{"compound": "HfZrO4", "space_group": "Pc, monoclinic", "system": "Mg(Hf) center, polar o-phase, Hf/Zr on alternating (001) planes, q = -1, defect point group C1", "method": "r2SCAN", "mean distance from Mg to 5 O neighbours (for the defect's Mg) [Å]": 2.121, "net spin moment [μB]": 1}